{"formula": "BaCaGeS4", "sg": "P21/m", "xc": "PET-OMat-S (machine-learned potential)", "volume [Å³/atom]": 26.4}
{"formula": "Pd5PbP", "sg": "P4/mmm", "xc": "HSE", "average DOS within approximately ±0.2 eV of the Fermi level [states/eV per atom]": 0.269}
{"formula": "alpha-NbO2", "sg": "I41/a", "case": "+1% biaxial strain in the (001) plane, other dimensions held", "xc": "HSE", "calculated minimum vertical band gap [eV]": 1.602, "energy difference ΔE with respect to the unstrained lattice [meV per atom]": 3.644, "average in-plane stress (tensile positive) [GPa]": 4.975}
{"formula": "InCaBr3", "sg": "R3m, #160", "case": "at the lattice parameters of CaInCl3", "xc": "GW (G₀W₀@r2SCAN)", "calculated bandgap [eV]": 5.30}
{"formula": "SnMnAgSe4", "sg": "Imma, #74", "xc": "PET-OMat-S (machine-learned potential)", "bulk modulus [GPa]": 42}
{"formula": "PbRaCl6", "sg": "R-3, #148", "xc": "HSE", "calculated bandgap [eV]": 2.63}
{"formula": "Ca2Al3Ga5", "sg": "P2", "xc": "HSE", "average DOS within approximately ±0.2 eV of the Fermi level [states/eV per atom]": 0.137}
{"formula": "Ni2FeCa4C5", "sg": "C2/m, #12", "case": "-1.5% biaxial strain parallel to (001)", "xc": "r²SCAN", "remark": "not the ground state", "calculated bandgap [eV]": 0.00}